DFT results

Formula & Space group & System & Functional & Remark & Result \\
\hline
MgZnSiO4 & Pmc2_1 & neutral point defect Va_Mg, supercell size: 28 atoms, reference: pure elements & hybrid DFT (HSE06) & doubtful: it includes the strain energy of another functional's geometry & formation energy 8.6 eV \\
Ti3Ga(111) surface & Pm-3m & thickness t = 13.7 Å & WC & - & work function 4.0 eV \\
BaZn2Al5 & Immm & - & DFT (PBEsol) & - & volume 20 Å³ per atom \\
Mg2ZnO3(110) surface & Cmc2_1 & thickness t = 9.8 Å & revTPSS & - & ionization potential 5.9 eV \\
FeAlF6 & P-31c & neutral point defect Fe_Al, 48-atom simulation cell & PBEsol+DMFT & - & largest lasting moment of a d shell in the paramagnet 4.811 μB; largest instantaneous moment of a d shell 4.829 μB \\
LaAl3Ge2 & P6_3/mmc & neutral point defect Al_La, 48-atom simulation cell & N12 & - & density of states within about 0.4 eV of the Fermi level 0.467 states/eV per atom \\
Ba2TiNbO6 & Fm-3m & point defect Cd_Ti, 1/4 substitution & DFT (r2SCAN) & - & substitution energy 4.6 eV \\
MgYAu2 & P4/mmm & neutral point defect Va_Y, supercell size: 32 atoms, reference: pure elements & PET-OMat-S (machine-learned potential) & - & formation energy 1.7 eV \\
CaNbO3 & Pnma & - & PBEsol+DMFT & - & largest lasting moment of a d shell in the paramagnet 0.273 μB; largest instantaneous moment of a d shell 1.498 μB; mass enhancement of the quasiparticles 1.312 \\
orthorhombic BaCu2S2(001) surface & - & thickness t = 20.4 Å & DFT (PBEsol) & - & ionization potential 2.8 eV \\
ordered FrBr0.4I0.6(110) surface & C2/m & thickness t = 15.2 Å & DFT (PBEsol) & - & surface energy 0.2 J/m² \\
Ta2Pd4Ag2Hg & Cm & - & mBEEF & doubtful: it includes the strain energy of another functional's geometry & formation energy -0.2 eV per atom \\
G-phase MnAl12 & - & point defect Au_Al, 2.08% Au doping & SCAN+rVV10 & - & density of states within about 0.4 eV of the Fermi level 0.298 states/eV per atom \\
Co2Hf3Si4 & C2/m & (110) surface, 14.2 Å film & DFT (PBEsol) & - & surface energy 2.2 J/m² \\
ordered HfZr0.5Ti0.5N & Amm2 & - & hybrid DFT (HSE06) & doubtful: it includes the strain energy of another functional's geometry & formation energy -1.3 eV per atom \\
Ti2IrAl8 & P4/mmm & - & r2SCAN+D3(BJ)-ATM & - & density of states within about 0.4 eV of the Fermi level 0.423 states/eV per atom \\
M-gadolinium tantalate & - & point defect W_Gd, 1/4 substitution & DFT (PBEsol) & - & computed widest gap near the Fermi level 2.902 eV; computed gap between filled and empty levels 0.252 eV \\
TiNb2Ge & Cmcm & - & BEEF-vdW & - & density of states within about 0.4 eV of the Fermi level 0.842 states/eV per atom \\
NaAg2TlSe2 & P-3m1 & (11-20) surface, 4.5 Å film & WC & - & ionization potential 4.3 eV \\
Y5ScSb6 & C2/m & point defect Ge_Sb (site 2 of 2), 1/18 substitution & DFT (PBEsol) & - & substitution energy 1.0 eV \\
YPdAs2(101) surface & P4/nmm & thickness t = 11.1 Å & BLYP & doubtful: it includes the strain energy of another functional's geometry & surface energy 0.5 J/m² \\
Mg5Sn2 & Ibam & - & PET-OMat-S (machine-learned potential) & - & lowest optical phonon at the zone centre (negative if imaginary) 38.75 cm⁻¹ \\
Hf2Te3(010) surface & P2_1/m & thickness t = 9.7 Å & DFT (PBEsol) & - & work function 4.4 eV \\
Ca2Ir4CuGe3 & C222 & - & mBEEF & - & density of states within about 0.4 eV of the Fermi level 0.377 states/eV per atom \\
La4SiAs2Se & P2/m & point defect P_Si, 25% P doping & r2SCAN+SOC & doubtful: the average over energy may be far from the value at the Fermi level itself, and can even change the other way & density of states within about 0.4 eV of the Fermi level 0.214 states/eV per atom \\
Ba4Zn2In(11-20) surface & R-3m & thickness t = 8.6 Å & hybrid DFT (HSE06) & - & density of states within about 0.2 eV of the Fermi level 0.710 states/eV per atom \\
Zr2AgIn & I4/mmm & neutral point defect Va_Ag, 32-atom simulation cell & DFT (r2SCAN) & - & mean outward shift of the defect site's first shell of neighbours -0.012 Å; largest shift of a host atom 0.047 Å \\
MgBePb2P4 & I-4 & - & DFT (r2SCAN) & - & bulk modulus 62 GPa \\
GdNiAl & P-62m & - & PBEsol+SOC & - & net magnetic moment 2.4 μB per atom \\
SrCaS2O8 & P-3m1 & N substituting for O (1-fold site), 1 in 24 & hybrid DFT (HSE06) & doubtful: it includes the strain energy of another functional's geometry & substitution energy 5.4 eV \\
LaCu2O4 & I4_1/a & neutral point defect Va_Cu, 28-atom simulation cell & hybrid DFT (HSE06) & - & density of states within about 0.4 eV of the Fermi level 0.002 states/eV per atom; net spin moment of the cell 1 μB; largest spin moment on one atom 0.686 μB \\
ordered Sc2Sn0.25Si0.25Ge0.5S & C2/m & - & MACE-MPA-0 (machine-learned potential) & - & shear modulus (Hill average) 39.05 GPa; Young's modulus (Hill average) 99.60 GPa; highest zone-centre vibration of the computed cell 323.9 cm⁻¹; energy of mixing from Sc4SnGeS2 and Sc4SiGeS2 in the P2/m structure 11.21 meV/atom; Poisson's ratio (Hill average) 0.275; longitudinal speed of sound in a polycrystal 5.529 km/s \\